DFT results

TaMo2C2 (R-3m) by r2SCAN → shear modulus 113.5 GPa, Young's modulus 303 GPa
tetragonal AlFeTl2O4 (I-4, tetragonal) by r2SCAN+rVV10 → volume 16 Å³ per atom